DFT results

r²SCAN predicts that Mo at a Σ = 5 (001) twist boundary in fcc Rh (one solute per 0.72 nm² of boundary area) (remark: this method missed its lab check) has a segregation energy at the most stable site, relative to a substitutional site in bulk Rh (negative = favorable segregation) of -0.16 eV.
RPBE predicts that Al at the coincidence interface of Rh(111) with Si-terminated 3C-SiC(111) (one solute atom per 0.75 nm², matched at 4:3 surface cells, rotated by 30°, SiC strained by 0.7% and 0.7%) (remark: not checked against measurements; an idealized interface, with no sites tried inside the SiC) has a segregation energy at the most stable site, relative to a substitutional site in bulk Rh (negative = favorable segregation) of -0.07 eV.
r²SCAN gives S at the Rh(111)/β-Si$_{3}$N$_{4}$(0001) coincidence interface (solute substitution for Rh at a distance of 1.1 Å from the interface plane, one solute per 1.56 nm², 25:3 surface-cell coincidence, 30° rotation, strain on Si$_{3}$N$_{4}$ 2% and 2%) (remark: not checked against measurements; an idealized interface, with no sites tried inside the Si3N4) an impurity segregation energy with respect to the substitutional position in bulk Rh (negative = attractive) of -2.07 eV.
r²SCAN predicts that Zn at the coincidence interface of Rh(111) with Ti-terminated TiN(111) (substituting on the most compressed Rh site, one solute atom per 1.00 nm², matched at 16:13 surface cells, rotated by 13.9°, TiN strained by -0.4% and -0.4%) (remark: not checked against measurements; an idealized interface, with no sites tried inside the TiN) has an impurity segregation energy with respect to the substitutional position in bulk Rh (negative = attractive) of -0.06 eV.
r²SCAN predicts that fluorine at the coincidence-lattice interface of rhodium (111) with the nitrogen-terminated (0001) face of WC-type TaN (substituting at the Rh site of greatest compression, areal density one solute per 1.00 nm², 16:13 cell matching, rotation angle 13.9°, TaN in-plane strains of 1.5% and 1.5%) (remark: not checked against measurements; an idealized interface, with no sites tried inside the TaN) has an impurity segregation energy with respect to the substitutional position in bulk Rh (negative = attractive) of -0.36 eV.
r²SCAN predicts that nickel at the coincidence-lattice interface of rhodium (111) with the oxygen-terminated (0001) face of α-quartz SiO$_{2}$ (solute replacing the most open Rh atom, one per 0.81 nm², 13:4 surface-cell coincidence, 13.9° rotation, strain on SiO$_{2}$ -1.5% and -1.5%) (remark: not checked against measurements; an idealized interface, with no sites tried inside the SiO2) has an impurity segregation energy with respect to the substitutional position in bulk Rh (negative = attractive) of -0.26 eV.
r²SCAN predicts that P at the coincidence interface of Rh(111) with Al-terminated α-Al2O3(0001) (one solute atom per 0.75 nm², matched at 3:1 surface cells, rotated by 30°, Al2O3 strained by -2.2% and -2.2%) (remark: not checked against measurements; an idealized interface, with no sites tried inside the Al2O3; the cell's two interfaces act on each other across the thin layer; the host has moments that may be an artifact) has a segregation energy at the most stable site, relative to a substitutional site in bulk Rh (negative = favorable segregation) of -0.85 eV.
r²SCAN gives Al impurity at the coincidence-matched Rh(111)/Ta(110) (bcc) heterointerface (one solute atom per 0.75 nm², with Ta strained -0.4% and -2.4% to fit a 6:5 surface-cell match at 19.5° rotation) (remark: not checked against measurements; an idealized interface, with no sites tried inside the Ta) a segregation energy at the most stable site, relative to a substitutional site in bulk Rh (negative = favorable segregation) of -0.04 eV.